First-principles data

GaN in the flat-layer P6_3/mmc-type hexagonal structure (planarity imposed), with Sr on 25% and Ti on 25% of cation sites, fully relaxed Ga₂₄Sr₁₂Ti₁₂N₄₈ supercell, one special quasi-random structure; r2SCAN+rVV10 (remark: the same calculation in HSE06 missed its lab check); computed VBM–CBM gap (counting any defect levels) 1.16 eV
hydroxylated wurtzite ZnO(0001), with 5.6 bridging OH per nm², C atom (bonded to 3 H and N; one of 4 alike) of intact adsorbed SiMe2(NMe2)2, coverage 0.92 per nm²; r2SCAN on r2SCAN+rVV10 geometries (remark: the slab has an unscreened polarization field; a bond of the surface opens); initial-state Bader charge of C (no core hole) 0.25 e; Bader charge of C with the core hole (hole charge included) -0.80 e; core-hole-induced increase in the adsorbate's Bader electron count (overestimates CT) 0.16; difference between the highest and lowest initial-state C 1s shifts of like atoms 0.29 eV